A (110)-oriented surface of CdMg2O3 (space group #139) (8.9 Å thick) was studied in PBE, where its ionization potential equals 4.58 eV.

In experiments on AlAs (F-43m), the band gap is 2.16 eV (approximate). Within HSE06@PBE, wurtzite aluminum arsenide is found to have a theoretical bandgap of 2.36 eV.

Cu3RbS2 (space group #12) was studied in PBEsol, where its average electron effective mass equals 0.22 m0.

Within PBE, a (010)-oriented surface of SnGeSi (space group #8) (8.4 Å film with H-terminated surfaces) is found to have an E_vac − E_CBM of 3.51 eV.